{"compound": "Pd₃Co₅Si₂Ge₂", "space_group": "Pmm2", "method": "PET-OMat-S (machine-learned potential)", "lowest optical phonon at the zone centre (negative if imaginary) [cm⁻¹]": -93.97}
{"compound": "Al₃NP₂", "space_group": "P3m1", "system": "-1.5% biaxial strain in the (0001) plane", "method": "SevenNet-l3i5+D3(BJ) (machine-learned potential)", "lowest optical phonon at the zone centre (negative if imaginary) [cm⁻¹]": 70.06}
{"compound": "ZrTe2", "space_group": "P-3m1", "system": "-1% biaxial strain in the (0001) plane", "method": "PBE+D3(BJ)", "lowest optical phonon at the zone centre (negative if imaginary) [cm⁻¹]": 101.5}
{"compound": "SnP₃", "space_group": "R-3m", "method": "DFT (r2SCAN)", "lowest optical phonon at the zone centre (negative if imaginary) [cm⁻¹]": 77.28}